Calculated properties

compound	symmetry	method	K0 [GPa]
Al5Fe2V	I4/mmm	r2SCAN	134
Ga3Rh2MnTi3	P-62m	r2SCAN	172
C24H38N4NiO4P2S4	P-1	r2SCAN+rVV10	12
Hf3FeCo8	R3m	r2SCAN	185
ScMg2Au4Al	R-3m	r2SCAN	107
CdBaOSe	P6_3mc	r2SCAN+rVV10	54
Pt5Ni6Fe	Immm	r2SCAN	226
MnCa4O5	I4/m	r2SCAN+U	123
Al2Ga2La	P4/nmm	r2SCAN	74
C7H5Cl2FN2O3	P-1	r2SCAN+rVV10	15
EuZnSi	P63/mmc	r2SCAN	60
GaCo3Nd3	Cmcm	r2SCAN	70
CaMgB6O8(OH)6·3H2O	P2/c	r2SCAN	49
Y8Sb3PTe4	R-3m	r2SCAN+rVV10	68
Ge8Te7Se	R3m	r2SCAN+rVV10	37
HgAsP	P-1	r2SCAN+rVV10	32